With DFT (PBEsol), we obtain for FeNiP4 (P2/m, #10) an energy of formation of -0.6 eV per atom.
With r2SCAN meta-GGA, we obtain for La3PTe2 (I4/mmm, #139) (remark: doubtful: it includes the strain energy of another functional's geometry) an energy of formation of -1.8 eV per atom.
Calculations on SiAl2 (P-3m1, #164) with DFT (PBE) yield an energy of formation of 0.1 eV per atom.
With SCAN, we obtain for vacancy-ordered double perovskite cesium hexabromotellurate an energy of formation of -1.4 eV per atom.
With DFT (PBEsol), we obtain for cubic GeTe (Fm-3m) an energy of formation of -0.1 eV per atom. Experiment gives GeTe (R3m) a formation enthalpy of -33.5 kJ/mol.
With DFT (PBEsol), we obtain for MgZnSnGeO6 (R3, #146) an energy of formation of -1.9 eV per atom.
Calculations on TlTaS3 (Pnma, #62) with DFT (PBEsol) (remark: doubtful: it includes the strain energy of another functional's geometry) yield an energy of formation of -0.9 eV per atom.
Calculations on zirconium mononitride (ZrN) (P6_3/mmc, #194) with DFT-LDA (remark: doubtful: it includes the strain energy of another functional's geometry) yield an energy of formation of -2.2 eV per atom. In experiments on ZrN (Fm-3m), the formation enthalpy is -355.6 kJ/mol.
With DFT (PBE), we obtain for Si2TeS3 (C2, #5) an energy of formation of -0.5 eV per atom.
Calculations on HZO (HfZrO4) (Pmmm, #47) with r2SCAN+rVV10 (remark: doubtful: it includes the strain energy of another functional's geometry) yield an energy of formation of -3.9 eV per atom.
With SevenNet-0 (machine-learned potential), we obtain for anti-ThCr2Si2-type La2BiO2 an energy of formation of -2.7 eV per atom.
Calculations on Hf3Ti2SiC6 (P31m, #157) with DFT-LDA yield an energy of formation of -0.4 eV per atom.
Calculations on AlIn2GaTe4 (I222, #23) with DFT (PBEsol) yield an energy of formation of -0.1 eV per atom.
Calculations on CrTiHfN3 (Imm2, #44) with r2SCAN meta-GGA yield an energy of formation of -1.6 eV per atom.
With DFT-LDA, we obtain for Ni2GeSi (Pmc2_1, #26) (remark: doubtful: it includes the strain energy of another functional's geometry) an energy of formation of -0.5 eV per atom.
With DFT (PBEsol), we obtain for HfZrPbSiO8 (I-4m2, #119) an energy of formation of -2.6 eV per atom.
With MACE-MPA-0 (machine-learned potential), we obtain for a two-dimensional (2D) nanosheet of trigonal iron thiogallate (1L) (remark: doubtful: it includes the strain energy of another functional's geometry) an energy of formation of -0.5 eV per atom.
Calculations on Sr2AgAuBi2 (P-6m2) with PET-OMAD-S (machine-learned potential) yield an energy of formation of -0.7 eV per atom.
With DFT (PBEsol), we obtain for a two-dimensional (2D) nanosheet of Ta3MoSe5S3 an energy of formation of -0.9 eV per atom.
Calculations on titanium monoxide (TiO) (P-62m, #189) with DFT (PBEsol) yield an energy of formation of -2.7 eV per atom. In the lab, TiO (phase not stated) shows a formation enthalpy of -520 kJ/mol.
With DFT (PBE), we obtain for HfSi2O6 (C2) (remark: doubtful: it includes the strain energy of another functional's geometry) an energy of formation of -2.9 eV per atom.
Calculations on Ta5NbN3 (Cm, #8) with DFT (PBEsol) yield an energy of formation of -1.1 eV per atom.
Calculations on NbWS4 (Cm, #8) with DFT (PBE) (remark: doubtful: it includes the strain energy of another functional's geometry) yield an energy of formation of -1.0 eV per atom.
Calculations on CoNiCu (P3m1, #156) with DFT (PBE) yield an energy of formation of 0.1 eV per atom.
With PBE+D3(BJ), we obtain for SnPtS2Se2 (C2/m, #12) an energy of formation of -0.5 eV per atom.
With AM05, we obtain for Ta3W3Al2 (R32) (remark: doubtful: it includes the strain energy of another functional's geometry) an energy of formation of -0.1 eV per atom.
With PET-OMat-S (machine-learned potential), we obtain for Sc4InN5 (C2/m) an energy of formation of -1.5 eV per atom.
With DFT (PBEsol), we obtain for Cd2SeTe (P3m1) (remark: doubtful: it includes the strain energy of another functional's geometry) an energy of formation of -0.4 eV per atom.
Calculations on LiAg (P6_3/mmc, #194) with DFT (PBE) yield an energy of formation of -0.2 eV per atom.
With MACE-MPA-0+D3(BJ) (machine-learned potential), we obtain for a two-dimensional (2D) nanosheet of Sn2S3Se (Pmc2_1, #26) (1L) an energy of formation of -0.4 eV per atom.
Calculations on Ba2CaHf3O9 (Amm2, #38) with DFT (PBEsol) yield an energy of formation of -3.6 eV per atom.
With WC, we obtain for Cs3RbGa4S8 (C2, #5) (remark: doubtful: it includes the strain energy of another functional's geometry) an energy of formation of -1.1 eV per atom.